Ru₄Pt(10-10) (P6₃/mmc, No. 194), 9.4 Å film by PBEsol => work function 5.08 eV
Sc₃IrGa₂Al₃(10-10) (P-62m, No. 189), 11.5 Å film by PBEsol => computed band gap 0.00 eV
RbLiHgF6 (P312), (11-20) surface, 5.4 Å film by HSE06 (remark: doubtful: it includes the strain energy of another functional's geometry) => surface energy 0.01 J/m2
La2PtN2 (I4/mmm), (001) surface, 12.6 Å film by vdW-DF-cx (remark: doubtful: it includes the strain energy of another functional's geometry) => surface energy 1.68 J/m2
Tl₂RuCl₂Br₄(001) (C2/m, No. 12), 11.7 Å film by HISS => net magnetic moment 0.22 μB/atom
Pu₂Ni₂Sn(100) (P4/mbm, No. 127), 3.5 Å film by LDA+SOC (remark: not the ground state; doubtful: it includes the strain energy of another functional's geometry) => surface energy 1.66 J/m2
calcium metagermanate (CaGeO₃) (R-3, No. 148), neutral germanium vacancy, 40-atom cell by r2SCAN => largest spin moment on one atom 0.575 μB
WTiC₂ (P31m, No. 157), niobium dopant on a titanium site (3-fold site), 1 in 9 by BEEF-vdW => density of states within about 0.4 eV of the Fermi level 0.466 states/eV per atom
CuZnTe₂(11-20) (P3m1, No. 156), 4.1 Å film by HSEsol => computed band gap 0.00 eV
Ru2PtNiAl4 (R-3m), (11-20) surface, 4.2 Å film by PBEsol => surface energy 2.20 J/m2
Rh₆CuAl₅ (Cmmm, No. 65) by PBEsol => volume 13.0 Å³/atom
Cu₂ZnGa₂Se₄S (Cm, No. 8) by LDA => volume 20.5 Å³/atom
SrPtZn (Pnma, No. 62), palladium dopant on a platinum site, 1 in 8 by PET-MAD-S 1.6 (machine-learned potential) => substitution energy 0.58 eV
CdSe (P42/mnm), (110) surface, 7.9 Å film by HISS => computed smallest direct gap 2.739 eV; vs measured: bulk CdSe (hexagonal, P63mc): band gap = 1.75 eV
Ti₃CN₂(001) (Cmcm, No. 63), 8.5 Å film by HSE06 (remark: doubtful: it includes the strain energy of another functional's geometry) => surface energy 1.49 J/m2
Pd₃Au₂In₂ (R-3m, No. 166) by HSE06 => density of states within about 0.4 eV of the Fermi level 0.275 states/eV per atom